{"formula": "LiB₁₃C₂", "sg": "Imma", "xc": "DFT (r2SCAN)", "electron effective mass along b [m₀]": 0.67, "me* along a [m₀]": 0.75, "electron effective mass along the c axis [m₀]": 2.4}
{"formula": "MgCd3Te4", "sg": "Amm2", "xc": "r2SCAN+rVV10", "me* along a [m₀]": 0.12, "electron effective mass along the c axis [m₀]": 0.13, "electron effective mass along b [m₀]": 0.13}
{"formula": "CsTl", "sg": "Fddd", "xc": "DFT (r2SCAN)", "me* along a [m₀]": 0.38, "electron effective mass along b [m₀]": 0.51, "electron effective mass along the c axis [m₀]": 0.89}
{"formula": "CaBi₂O₄ (calcium bismuth oxide)", "sg": "C2/m", "xc": "DFT (r2SCAN)", "electron mass in a direction 14° away from the perpendicular to the b–c plane [m₀]": 0.36, "electron effective mass along b [m₀]": 0.45, "me* at 14° from c [m₀]": 1.1}
{"formula": "BaCuTaS₄ (barium copper tantalum sulfide)", "sg": "P2₁/m", "xc": "r2SCAN+rVV10", "electron effective mass perpendicular to the bc plane [m₀]": 0.50, "electron effective mass along b [m₀]": 1.4, "electron effective mass along the c axis [m₀]": 4.5}
{"formula": "Cs₂H₂Te", "sg": "C2/c", "xc": "r2SCAN+rVV10", "electron effective mass along b [m₀]": 0.55, "conduction-band effective mass at 2° from [101] [m₀]": 0.58, "conduction-band effective mass at 3° from [101̄] [m₀]": 0.70}
{"formula": "KSb(SO₄)₂", "sg": "P2₁/c", "xc": "DFT (r2SCAN)", "electron effective mass along the c axis [m₀]": 2.7, "electron effective mass along b [m₀]": 3.2}
{"formula": "PbTi(BO₃)₂", "sg": "R3̄", "xc": "DFT (r2SCAN)", "me* (∥ ab) [m₀]": 2.9, "electron effective mass along the c axis [m₀]": 12}
{"formula": "C16H10ClN3O2Zn", "sg": "P21/m", "xc": "r2SCAN+rVV10", "electron effective mass along b [m₀]": 1.8, "conduction-band effective mass at 2° from [101̄] [m₀]": 2.0, "conduction-band effective mass at 18° from [101] [m₀]": 5.1}
{"formula": "Rb2Pm2PaS6", "sg": "C2/m", "xc": "r2SCAN+rVV10", "conduction-band effective mass at 19° from [101] [m₀]": 1.1, "electron effective mass along b [m₀]": 1.3, "conduction-band effective mass at 12° from [101̄] [m₀]": 1.6}
{"formula": "CsSrVS₄ (cesium strontium vanadium sulfide)", "sg": "P2₁/m", "xc": "r2SCAN+rVV10", "electron effective mass along b [m₀]": 1.2, "me* along a [m₀]": 2.8, "electron effective mass perpendicular to the ab plane [m₀]": 8.2}
{"formula": "PbCH₅SBr₃", "sg": "Pm", "xc": "DFT (r2SCAN)", "me* at 4° from c [m₀]": 0.16, "electron effective mass along b [m₀]": 0.82, "electron mass in a direction 4° away from the perpendicular to the b–c plane [m₀]": 1.1}